DFT results

At the SCAN+rVV10 level, CdCs2S2 [Ibam] shows a formation energy from the elements of -1.2 eV atom⁻¹.

According to SOGGA, YSc2In3Se6 [C2/m] has a formation energy from the elements of -1.2 eV atom⁻¹.

At the DFT-PBEsol level, Pt2InGa [P4/mmm] shows a formation energy from the elements of -0.5 eV atom⁻¹.

At the DFT-PBEsol level, AgK3Te [P6_3/m] shows a formation energy from the elements of -0.5 eV atom⁻¹.

At the MS0 level, AgHg2Te4Tl [I-42m] shows a formation energy from the elements of -0.2 eV atom⁻¹.

At the DFT (LDA) level, Cs2PbSb2 [Ibam] shows a formation energy from the elements of -0.3 eV atom⁻¹.

At the DFT (LDA) level, PbRhTa [F-43m] shows a formation energy from the elements of -0.1 eV atom⁻¹.

According to PBEsol+D3, Au2CaSe2SiTe2 [C2] (remark: doubtful: it includes the strain energy of another functional's geometry) has a formation energy from the elements of -0.5 eV atom⁻¹.

According to DFT-HSE06, Pb4SSe3 [Pmmm] has a formation energy from the elements of -0.6 eV atom⁻¹.

At the DFT-HSE06 level, TiSi2O6 [C2] (remark: doubtful: it includes the strain energy of another functional's geometry) shows a formation energy from the elements of -3.0 eV atom⁻¹.

At the DFT-r2SCAN level, AcRbSeTe [R3m] shows a formation energy from the elements of -1.9 eV atom⁻¹.

At the DFT-PBEsol level, CdHg4SSe4 [Imm2] shows a formation energy from the elements of -0.3 eV atom⁻¹.

At the PET-MAD-S 1.6 (machine-learned potential) level, Mg3STe2 [Imm2] shows a formation energy from the elements of -1.3 eV atom⁻¹.

At the DFT-PBEsol level, H4MgPt [Immm] shows a formation energy from the elements of -0.3 eV atom⁻¹.

At the r2SCAN+rVV10 level, CuGe2InO6 [R3] shows a formation energy from the elements of -1.5 eV atom⁻¹.

According to DFT-r2SCAN, BaMg2S3 [Immm] has a formation energy from the elements of -1.9 eV atom⁻¹.

At the SCAN level, AgAl2CuSe4 [I-4] (remark: doubtful: it includes the strain energy of another functional's geometry) shows a formation energy from the elements of -0.7 eV atom⁻¹.

At the MS2 level, AsHfPZr [P6_3mc] shows a formation energy from the elements of -1.3 eV atom⁻¹.

At the DFT-HSE06 level, Ca2Se4Sn [Pbam] shows a formation energy from the elements of -1.4 eV atom⁻¹.

According to DFT-r2SCAN, F6SrTe [C2/m] has a formation energy from the elements of -2.9 eV atom⁻¹.

At the GAM level, MoNi2Pt [I-4m2] shows a formation energy from the elements of -0.1 eV atom⁻¹.

At the DFT (LDA) level, Ga2STe3Tl2 [P3m1] shows a formation energy from the elements of -0.2 eV atom⁻¹.

According to PET-OMat-S (machine-learned potential), CoLaNiP2 [I-4m2] has a formation energy from the elements of -1.0 eV atom⁻¹.

At the vdW-DF-cx level, Nb6PtRh [Pm-3] shows a formation energy from the elements of -0.3 eV atom⁻¹.